Computed values

[PBE] GeNiPtSi (010) [Pmc21], 11.9 Å thick film: D(EF) = 0.508 states/eV per atom
[r2SCAN] δ-tungsten mononitride (11-20) [P-6m2], 10.0 Å thick film: D(EF) = 0.299 states/eV per atom
[r2SCAN] AgMgTiTl (110) [F-43m], 12.0 Å thick film: D(EF) = 0.727 states/eV per atom
[LDA] AgSe (010) [C2/c], 8.2 Å thick film: D(EF) = 0.662 states/eV per atom